Task: estimate the r²SCAN+rVV10 result for HgBeTe2 [Pna21].
Answer: bulk over shear modulus 2.10, longitudinal sound speed 3.47 km/s, transverse sound speed 1.87 km/s, mean sound speed 2.09 km/s, Debye temperature 206 K and minimum lattice thermal conductivity 0.44 W/(m K)

Q: What does DFT (r2SCAN) give for Tl₂ScF₅ [#15]?
A: The mean Bader charge (Tl) is 0.88 e, the mean Bader charge (Sc) is 2.24 e and the mean Bader charge (F) is -0.80 e.